Calculated properties

- Al substituting for Co at the coincidence interface of Si-terminated CoSi2(111) with β-Si3N4(0001), substituting on the most open Co site, one solute atom per 0.49 nm², matched at 4:1 surface cells, rotated by 0°, Si3N4 strained by -1.2% and -1.2%: r2SCAN (remark: not checked against measurements; an idealized interface, with no sites tried inside the Si3N4) segregation energy from a substitutional site in bulk CoSi2 (negative if bound) -1.18 eV
- C1 (CaF2-type) CoSi2 with S substituted on Si sites at the Σ11 (113)[1-10] symmetric tilt grain boundary, 1 solute atom per 0.94 nm²: PBEsol (remark: not checked against measurements) segregation energy from a substitutional site in bulk CoSi2 (negative if bound) (most stable site) -0.38 eV
- B substituting for Si at the coincidence interface of Si-terminated CoSi2(111) with two sheets of graphene, substituting on the most compressed Si site, one solute atom per 1.10 nm², matched at 3:7 surface cells, rotated by 10.9°, graphene strained by 0.1% and 0.1%: r2SCAN+rVV10 (remark: not checked against measurements; an idealized interface, with no sites tried inside the graphene) segregation energy from a substitutional site in bulk CoSi2 (negative if bound) -0.45 eV
- Cl substituting for Si at the coincidence interface of Si-terminated CoSi2(111) with N-terminated wurtzite AlN(000-1), one impurity atom per 1.10 nm², near-coincidence match of 9:13 surface cells, in-plane rotation 13.9°, misfit accommodated by straining AlN 0.7% and 0.7%: PBEsol (remark: not checked against measurements; an idealized interface, with no sites tried inside the AlN) segregation energy from a substitutional site in bulk CoSi2 (negative if bound) (most stable site) -1.34 eV